HSE06 gives a neutral missing silver atom (site 4 of 5) in intermetallic NiAg$_5$Cu$_6$Sn$_4$ in Pm (vs. pure elements, 32 atoms/cell) (remark: doubtful: it includes the strain energy of another functional's geometry) a formation energy of 0.2 eV.